Simulation summary

transition-state theory on optB88-vdW//r²SCAN+rVV10 gives the reaction benzaldehyde → C7H5O* + H* (by C-H scission, with the H going to the surface's N) on bare TiN(100) slab (A = 1.16 nm², P = 10 Pa) (remark: r2SCAN+rVV10 missed its lab check on sticking probabilities; with estimated vibrations) a log10 of the rate constant of the reaction from the adsorbed state in s⁻¹ (250 °C) of -5.8.
transition-state theory on r²SCAN+rVV10 with rev-vdW-DF2's prefactor predicts that Pt/W2N(001) (single adatom, clean surface, tetragonal β-Mo2N structure type) (remark: this method missed its lab check on barriers; the slab's magnetism may be an artefact; the surface is metastable, as it has a lower form) has a rate per path of hopping in the easiest direction (25 °C) of 5.3e-15 s⁻¹, a rate per path of hopping in the easiest direction (100 °C) of 1.2e-09 s⁻¹, a rate per path of hopping in the easiest direction (250 °C) of 0.0016 s⁻¹ and a rate per path of hopping in the easiest direction (400 °C) of 3.8 s⁻¹.